DFT results

At the HSE06 level, BaTaO2N (space group P4/mmm) shows an optical dielectric constant of 7.05, a refr. index of 2.66, an optical anisotropy Δn of 0.783, a sub-bandgap reflectance of 0.205 and an α_el of 11.0 Å³ per formula unit. According to HSE06, Ni2V2O7 (space group P2_1/c) has an optical dielectric constant of 4.45, a refr. index of 2.11, an optical anisotropy Δn of 0.124, a sub-bandgap reflectance of 0.127 and an α_el of 16.0 Å³ per formula unit.